DFT results

formula	system	functional	remark	result
nitrogen vacancy (V_N) in the vicinity of the Si4O5N2/Si(001) interface	within a-Si4O5N2, 1.0 Å beyond interface 2, first shell of 3 Si	TASK	one site in one model; the defect moves or rebonds away from this site; the same calculation in HSE06 missed its lab check	effective electron correlation energy, U_eff, of the defect in charge state 0 0.92 eV
peroxide defect formed by hole self-trapping (charge state +2) in a-InGaZnO4 (cooling rate 270 K/ps)	averaged over sites at the valence band maximum	HSE06 (relaxed in HSE06)	a learned potential made the glass; not checked against measurements, and a related check on crystals missed; the sites that gave a value needn't be typical	effective electron–electron correlation energy U -0.27 eV
extra H atom at an interstitial site near the amorphous SiO2/amorphous InGaZnO4 interface	d = 0.9 Å from interface 1 into a-InGaZnO4, bonding: 1 O (q = +1), 2 Ga (q = -1)	TASK	one site in one model; the same calculation in HSE06 missed its lab check	effective electron correlation energy, U_eff, of the defect in charge state 0 -4.06 eV
V_O near the SiO2/4H-SiC interface, polar (0001) and (000-1) faces	depth 1.7 Å in a-SiO2 from interface 2 with the C face (000-1) of 4H-SiC, site with 2 Si neighbours	HISS	one site in one model; the same calculation in HSE06 missed its lab check	effective electron correlation energy, U_eff, of the defect in charge state +1 0.15 eV; effective electron correlation energy, U_eff, of the defect in charge state 0 1.49 eV; effective electron correlation energy, U_eff, of the defect in charge state -1 1.21 eV
interstitial hydrogen near the interface of SiO2 with Si0.75Ge0.25(110) pseudomorphically strained to Si	d = 8.5 Å from interface 2 into Si0.75Ge0.25, q = +1: 2 Si neighbours, q = -1: 1 Si neighbours	TASK	one site in one model; the same calculation in HSE06 missed its lab check	effective electron correlation energy, U_eff, of the defect in charge state 0 -0.50 eV
nitrogen incorporated in place of oxygen in an amorphous oxide of In, Ga and Zn in the atomic ratio 2:3:1	O site originally coordinated by two Ga at 1.83 and 1.87 Å and one In at 2.16 Å	HSE06 (relaxed in HSE06)	a learned potential made the glass; not checked against measurements, and a related check on crystals missed; one site in one model	effective electron–electron correlation energy U -0.21 eV
an N dangling bond (backed by two Si and one Ga) near the interface of Si3N4 on the polar faces of Al0.25Ga0.75N	1.1 Å into the amorphous Si3N4 from interface 1, the metal face, (0001), of Al0.25Ga0.75N against Si3N4	r²SCAN	one site in one model; the same calculation in HSE06 missed its lab check	effective electron correlation energy, U_eff, of the defect in charge state 0 0.62 eV
interstitial hydrogen close to the interface of a HfO2/SiO2 bilayer on (001)-oriented Si0.75Ge0.25 biaxially strained to the Si lattice constant	0.4 Å from interface 4 on the Si0.75Ge0.25 side, bottom Si0.75Ge0.25(001) surface in contact with SiO2, bound to 2 Si in the +1 charge state and 1 Si in the -1 state	r²SCAN	one site in one model; the same calculation in HSE06 missed its lab check	effective electron correlation energy, U_eff, of the defect in charge state 0 -0.50 eV
O_i in a-In-Ga-Zn-O (In:Ga:Zn = 1:1:4)	at a site where it rests at charge 0 as a peroxide ion, with O bonded to Zn at 1.94 Å, Zn at 2.02 Å, Zn at 2.26 Å, and O bonded to In at 2.11 Å, In at 2.19 Å	HSE06 (relaxed in HSE06)	a learned potential made the glass; not checked against measurements, and a related check on crystals missed; one site in one model	effective electron–electron correlation energy U -1.33 eV
interstitial H near the interface of SiO2 with Al0.25Ga0.75N of either polarity	4.8 Å into the Al0.25Ga0.75N from interface 2, the N face, (000-1), of Al0.25Ga0.75N against SiO2, bonded to 1 N at charge +1, bonded to 2 Al + 1 Ga at charge -1	r²SCAN	one site in one model; the same calculation in HSE06 missed its lab check	effective electron correlation energy, U_eff, of the defect in charge state 0 -1.92 eV
self-trapped holes (a peroxide at charge +2) in amorphous In-Ga-Zn oxide (In:Ga:Zn = 2:1:1)	on atoms within a few Å of an O site at the top of the valence band, originally bonded to Ga at 1.94 Å, Zn at 1.95 Å, In at 2.06 Å	r²SCAN	a learned potential made the glass; not checked against measurements, and a related check on crystals missed; a single hole may be bound too weakly; one site in one model	effective electron–electron correlation energy U -0.40 eV
O interstitial in amorphous In-Zn-O (In:Zn = 5:1)	at a site where it relaxes in charge state 0 to a peroxide ion, with O–In bonds of 2.11 and 2.17 Å on one O and 2.12 and 2.16 Å on the other	HSE06	a learned potential made the glass; not checked against measurements, and a related check on crystals missed; a single hole may be bound too weakly; one site in one model; includes a lasting rearrangement of the glass; a lower form of another sort isn't counted	effective electron–electron correlation energy U -1.68 eV